the gas-phase dissociative ionization e⁻ + GaMe2(SiH3) → GaMe(SiH3) + CH3⁺ + 2 e⁻
functional: CCSD(T)//ωB97X-D3(BJ)
remark: not checked against measurements
thermochemical reaction threshold ΔE(0 K): 12.97 eV